kesterite-type Cu2ZnSiS4 by DFT-PBEsol => E_f -0.6 eV atom⁻¹
CdFe2O4 [Imma] by DFT-HSE06 => V/N 12 Å^3/atom
TiCo2P2 [I4/mmm], on the lattice of ZrCo2P2 by PBEsol+SOC => net magnetic moment μ 0.2 μB per atom
MgAg2F8 [#97] by DFT-HSE06 (remark: doubtful: two programs disagree under PBEsol) => reflectance at 589 nm 7.543 %, Im(ñ) at 589 nm 0.000